Computed values

[DFT-r2SCAN] Hf4ZnC2Bi (P-6m2, No. 187): unscreened Drude plasma energy = 4.26 eV, minimum principal-axis bare plasma energy ħω_p,min = 2.20 eV, energy of the lowest plasmon mode = 17.74 eV, −ε′/ε″ (633 nm) = 0.42, solar absorptivity of the opaque material = 41 %, visible transmittance T_vis at a film thickness of 10 nm = 33 %
[DFT-r2SCAN] Sr4Ag (Pm-3m, No. 221): unscreened Drude plasma energy = 3.17 eV, energy of the lowest plasmon mode = 4.12 eV, optical transparency window width ΔE above the plasmon = 0.02 eV, −ε′/ε″ (633 nm) = 1.4, solar absorptivity of the opaque material = 34 %, visible transmittance T_vis at a film thickness of 10 nm = 62 %
[DFT-r2SCAN] Ca2Ni2Si (C2/c, No. 15): unscreened Drude plasma energy = 3.40 eV, minimum principal-axis bare plasma energy ħω_p,min = 1.66 eV, energy of the lowest plasmon mode = 12.82 eV, −ε′/ε″ (633 nm) = 0.23, solar absorptivity of the opaque material = 43 %, visible transmittance T_vis at a film thickness of 10 nm = 32 %
[DFT-r2SCAN] La4As3O4 (Amm2, No. 38): unscreened Drude plasma energy = 1.61 eV, minimum principal-axis bare plasma energy ħω_p,min = 0.22 eV, energy of the lowest plasmon mode = 1.10 eV, interband transition threshold = 2.46 eV, optical transparency window width ΔE above the plasmon = 1.36 eV, solar absorptivity of the opaque material = 72 %
[r²SCAN+rVV10] Sr3Rh2Pd2Sb4 (P-3m1, No. 164): unscreened Drude plasma energy = 4.21 eV, minimum principal-axis bare plasma energy ħω_p,min = 0.41 eV, energy of the lowest plasmon mode = 12.95 eV, −ε′/ε″ (633 nm) = 0.15, solar absorptivity of the opaque material = 48 %, visible transmittance T_vis at a film thickness of 10 nm = 45 %
[DFT-r2SCAN] Zr2SeS2 (C2/c, No. 15): unscreened Drude plasma energy = 4.09 eV, minimum principal-axis bare plasma energy ħω_p,min = 2.88 eV, energy of the lowest plasmon mode = 19.80 eV, −ε′/ε″ (633 nm) = 0.02, solar absorptivity of the opaque material = 53 %, visible transmittance T_vis at a film thickness of 10 nm = 61 %
[DFT-r2SCAN] LaY2Sc2 (P4/mbm, No. 127): unscreened Drude plasma energy = 1.99 eV, minimum principal-axis bare plasma energy ħω_p,min = 1.84 eV, energy of the lowest plasmon mode = 7.40 eV, −ε′/ε″ (633 nm) = 0.19, solar absorptivity of the opaque material = 41 %, visible transmittance T_vis at a film thickness of 10 nm = 23 %
[DFT-r2SCAN] Y3SeO7 (C2221): unscreened Drude plasma energy = 1.42 eV, minimum principal-axis bare plasma energy ħω_p,min = 0.66 eV, energy of the lowest plasmon mode = 1.02 eV, interband transition threshold = 3.04 eV, optical transparency window width ΔE above the plasmon = 2.02 eV, solar absorptivity of the opaque material = 84 %